Computed values

formula & symmetry & method & remark & highest phonon wavenumber, LO-TO splitting not included [1/cm] & phonon zero-point energy [eV/atom] & vibrational contribution to the molar entropy at 298 K, per mole of formula units [J/(mol K)] \\
\hline
PdAl2 & Fm-3m & rev-vdW-DF2 & - & 286 & 0.037 & 86.7 \\
delta-MoN & P63mc & rev-vdW-DF2 & - & 641 & 0.067 & 36.2 \\
CoF3 & R-3c & rev-vdW-DF2 & open d shells are described poorly without a U & 571 & 0.066 & 69.8 \\
W3O8 & Pbam & rev-vdW-DF2 & - & 936 & 0.072 & 200.4 \\
skutterudite IrP3 & - & rev-vdW-DF2 & - & 506 & 0.057 & 80.1 \\
Nb5Si3 & I4/mcm & rev-vdW-DF2 & - & 462 & 0.046 & 196.2 \\
Nb3I8 & R-3m & rev-vdW-DF2 & open d shells are described poorly without a U & 252 & 0.023 & 457.9 \\
Hf2Al & I4/mcm & rev-vdW-DF2 & - & 421 & 0.031 & 108.8 \\
o-SiP & - & rev-vdW-DF2 & - & 532 & 0.058 & 42.0 \\
hexagonal HfB2 & - & rev-vdW-DF2 & - & 816 & 0.088 & 42.8 \\
Ni2P & P-62m & rev-vdW-DF2 & - & 450 & 0.040 & 86.3 \\
CdCl2-type CoCl2 & R-3m & rev-vdW-DF2 & open d shells are described poorly without a U & 256 & 0.031 & 101.2 \\
SiB3 & Imma & rev-vdW-DF2 & - & 1065 & 0.111 & 36.3 \\